When the etch step (*O)SiF2(CH3) + HF(g) + NH3(g) → *OH + NH3(g) + SiF3(CH3)(g) (HF breaking the last Si-O back bond, with NH3 as the proton's relay) on hydroxylated (101) face of α-cristobalite (SiO2) bearing 4.9 Q³ silanols per nm² (1.63 nm² cell) is calculated with HSE06-D3(BJ)//r2SCAN+rVV10 with a ωB97M-V cluster correction (remark: r2SCAN+rVV10 missed its lab check on barriers; a barrierless path may exist; a higher saddle may lie on the way; a proton is already shared or passed in the adsorbed state; the saddle covers only a later part of the step), the activation energy from the adsorbed state is 0.75 eV and the overall barrier height (greatest energy of any state above any preceding one, desorption steps included) is 1.68 eV.